We ran r²SCAN+rVV10 on ZnAlSbTe (R3m) and found that its mean atomic volume is 28.7 A^3/atom.
We ran PBEsol+DMFT at 600 K with a fixed double counting on Co₄Al (I4/m) and found that its percentage of magnetic-ion-derived states at the poorer edge of the DMFT gap Eg, reported as 0 if Eg is zero or set by a wide band is 0.00 % and its average long-lived magnetic moment of the Co atoms from DMFT is 0.61 Bohr magnetons.
We ran r²SCAN+rVV10 on TlSeS (C2) and found that its mean atomic volume is 26.9 A^3/atom.
We ran HSE06+D3 on CuCdGaS₃ (Cc) and found that its K_HSE06 is 78 GPa, its HSE06 shear modulus G is 28 GPa, its E (HSE06) is 74 GPa, its Debye velocity is 2.717 km s⁻¹ and its minimum shear modulus is 15.6 GPa.
When Ca₄Fe₉O₁₇ (C2) is calculated with r2SCAN meta-GGA (remark: the magnetic order is undecided), the maximum local magnetic moment is 3.83 Bohr magnetons, the saturation magnetisation μ_0M_s is 0.47 T, the abs(P(EF)) is 100 % and the E(lowest non-FM order) − E(FM) is -149 meV per magnetic atom.
When LaRh₃Si₂ (Imma) is calculated with r2SCAN meta-GGA, the total magnetic moment per atom is 0.00 μB/atom.
When Nb₂FeCo₃ (P6₃/mmc) is calculated with r2SCAN meta-GGA, the formation enthalpy is -0.07 eV per atom.
When Li₄MgN₂ (Immm) is calculated with r2SCAN meta-GGA, the formation enthalpy is -0.41 eV per atom.
When the (011̄1) surface of Ti₃NbAl₂ (P3̄m1) is calculated with DFT (PBEsol), the specific surface energy is 2.34 J/m².
When MgTiN₂ (R3̄m) is calculated with SCAN, the total magnetic moment per atom is 0.00 μB/atom.
We ran r2SCAN meta-GGA on Sc₃Al (P6₃/mmc) and found that its mean atomic volume is 21.8 A^3/atom.
We ran HSE06 hybrid DFT on Li4BeF6 (Cc) and found that its calculated minimum direct band gap is 10.30 eV.
We ran AFQMC on cohesion (with the RPA's size correction) on KZnP (P63/mmc) and found that its AFQMC cohesive energy is 2.45 eV per atom and its ratio of the correlation contribution to the total cohesive energy is 50 %.
We ran HSE06 hybrid DFT on CaGe(BO3)2 (R-3) and found that its calculated energy gap is 6.70 eV.
We ran r2SCAN meta-GGA on the (211) surface of Ta5GaB2 (I4/mcm) and found that its specific surface energy is 2.98 J/m².
We ran r2SCAN meta-GGA on ordered CdTe₀.₂Se₀.₈ (I4̄m2) and found that its bulk modulus is 49 GPa.
We ran r2SCAN meta-GGA on the (110) surface of tau-boride Ta₂Co₂₁B₆ and found that its specific surface energy is 2.90 J/m².
When TiZn₂Sn (P4/mmm) is calculated with r2SCAN meta-GGA, the density ρ is 7.46 g/cc, the ΔE vs. competing phases is 31 meV/atom, the E_coh per atom is 2.93 eV per atom and the DOS at EF is 0.30 per eV per atom.
We ran r2SCAN meta-GGA on the (100) surface of Ti₂Pd₂Cu (Cmcm) and found that its specific surface energy is 1.72 J/m².
We ran r2SCAN meta-GGA on BaZn₂O₃ (Cmc2₁) and found that its shear modulus G is 30 GPa and its tensile modulus is 83 GPa.
We ran r2SCAN meta-GGA on the (321) surface of Ni2B (I4/mcm) (no spin) and found that its specific surface energy is 2.55 J/m².
We ran r2SCAN meta-GGA on Ti₂Ta₃W (P1̄) and found that its density ρ is 13.15 g/cc, its ΔE vs. competing phases is 35 meV/atom, its E_coh per atom is 6.87 eV per atom and its DOS at EF is 1.15 per eV per atom.
We ran spin-polarised G0W0@HSE06 (with r²SCAN+U's spin-orbit coupling added) on jacobsite (MnFe₂O₄) and found that its exchange splitting of the conduction band minimum from G0W0 on top of HSE06 including spin-orbit coupling is 2.06 eV, its HSE06+G0W0 band gap with spin-orbit coupling is 2.37 eV and its HSE06+G0W0+SOC energy of the lowest empty d level relative to the conduction band minimum is 0.00 eV.
We ran r2SCAN meta-GGA on K₂Mn₃O₇ (P1̄) and found that its density ρ is 3.81 g/cc, its ΔE vs. competing phases is -26 meV/atom and its E_coh per atom is 4.66 eV per atom.